Compound; Symmetry; Case; Theory; Static electronic refractive index (DFT+DMFT)
VPbO₃; I4/m, no. 87; double counting: following, bands: r2scan, kelvin: 600, wavelength: 633; r2SCAN+DMFT at 600 K with no U on the anions, paramagnetic, at long wavelengths; 2.76
VO; Cmcm, no. 63; double counting: following, bands: r2scan, kelvin: 600, wavelength: 633; r2SCAN+DMFT at 600 K with no U on the anions, paramagnetic, at long wavelengths; 2.84